Computed values

- Y<sub>2</sub>GeC [R-3m, No. 166], same cell size and shape as Y<sub>2</sub>SnC: optB86b-vdW calculated electronic band gap 0.0 eV
- Al<sub>4</sub>Fe<sub>5</sub>Si [P4/mmm, No. 123]: HSE06 hybrid DFT (remark: doubtful: the cell isn't fully relaxed) average DOS within approximately ±0.2 eV of the Fermi level 0.290 states/eV per atom, spin polarisation in the vicinity of the Fermi level -28.50 %, largest local spin magnetic moment μ<sub>spin</sub> 2.997 μB
- BiCuK<sub>2</sub> [Cmcm, No. 63]: PET-MAD-S 1.6 (machine-learned potential) (remark: without LO-TO splitting) highest optical phonon frequency at Γ 222 cm⁻¹
- Cd<sub>2</sub>Fr<sub>2</sub>BrCl<sub>5</sub> [Amm2, No. 38]: r2SCAN+rVV10 atomic volume 31 A^3/atom
- Ag<sub>2</sub>Mg<sub>2</sub>Ba [I4/mmm, No. 139]: HSE06 hybrid DFT atomic volume 27 A^3/atom
- Zn3Ge [Pm-3m]: HSE06 hybrid DFT average DOS within approximately ±0.2 eV of the Fermi level 0.342 states/eV per atom
- Pb<sub>5</sub>STe<sub>4</sub> [R-3m, No. 166]: MACE-MPA-0 (machine-learned potential) polycrystalline shear modulus in the Voigt-Reuss-Hill approximation 20.83 GPa, modulus of elasticity (Hill average) 53.14 GPa, elastic stiffness coefficient c<sub>11</sub> 65.78 GPa, elastic stiffness coefficient c<sub>12</sub> 22.50 GPa, elastic stiffness coefficient c<sub>13</sub> 30.36 GPa, elastic stiffness coefficient c<sub>33</sub> 56.87 GPa
- CoMoP [P-62m, No. 189]: TPSS (remark: doubtful: it includes the strain energy of another functional's geometry) formation enthalpy -0.6 eV atom⁻¹
- Mo<sub>5</sub>Ti [Cmmm, No. 65]: HSE03 atomic volume 15 A^3/atom
- Ni<sub>3</sub>Ir [Pm-3m, No. 221]: DFT (PBEsol) atomic volume 11 A^3/atom
- LiCuGa2Se4 [I-42m]: PET-OMAD-S (machine-learned potential) (remark: without LO-TO splitting) highest optical phonon frequency at Γ 385 cm⁻¹
- AgLuSSe [R-3m, No. 166], biaxial ε<sub>∥</sub> = -3%, (11-20) plane: r2SCAN meta-GGA calculated lowest direct band-gap energy E<sub>dir</sub> 1.889 eV